Simulation summary

Rh atom inserted into amorphous Ta3N5, q = +1 e, averaged over the simulation cells
functional: r2SCAN meta-GGA
remark: not checked against measurements; a learned potential made the glass
E_m for migration 10 Å away from the lowest-energy site: 2.77 eV

Ni atom inserted into amorphous WO3, q = +2 e, averaged over the simulation cells
functional: r2SCAN meta-GGA
remark: not checked against measurements; a learned potential made the glass
E_m for migration 10 Å away from the lowest-energy site: 1.97 eV

extra Rh atom in H-free amorphous silicon oxycarbide with 9% C, q = +1 e, averaged over the simulation cells
functional: r2SCAN+rVV10 on r2SCAN geometries
remark: not checked against measurements; the glass is a bond-switching model; an electronic state is unsure
E_m for migration 10 Å away from the lowest-energy site: 1.98 eV

In atom inserted into amorphous LaAlO3, q = +3 e, averaged over the simulation cells
functional: r2SCAN+rVV10 on r2SCAN geometries
remark: not checked against measurements; a learned potential made the glass; a lower path may be missing
E_m for migration 10 Å away from the lowest-energy site: 3.45 eV